optB88-vdW//rev-vdW-DF2 gives the conversion of adsorbed HCOOH to adsorbed COOH plus adsorbed hydrogen on Ru(101̄5) covered beforehand by 0.6 p-cymene per nm² (1.69 nm² cell, cymene: p-cymene) (remark: the same calculation in rev-vdW-DF2 missed its lab check on clean surfaces' barriers; the search may have missed a lower arrangement of the layer) a reverse reaction barrier with respect to separately adsorbed products of 0.98 eV.